Calculated properties

With PBEsol on r2SCAN+rVV10 geometries, we obtain for a free-standing (100) film of 6 cation layers cut from polar orthorhombic (Pca21) Hf0.5Zr0.5O2 (polar axis c, Hf and Zr in alternate planes, 1×2 cell, bare, doped with 1 Ti for Hf per 51 Å² cell, dopants in the middle layers) (remark: not checked against measurements; the doped film is only metastable) a doping reaction energy (reactant: rutile TiO₂, by-product: monoclinic HfO₂) of 0.006 eV per Ti. With one-shot HSE06 on r2SCAN+rVV10 orbitals and geometries, we obtain for a free-standing (100) film of 6 cation layers cut from polar orthorhombic (Pca21) HfO2 (polar axis c, 1×2 cell, bare, doped with 1 Ti for Hf per 51 Å² cell, dopants in the second cation layer) (remark: not checked against measurements) a doping reaction energy (reactant: rutile TiO₂, by-product: monoclinic HfO₂) of -0.015 eV per Ti.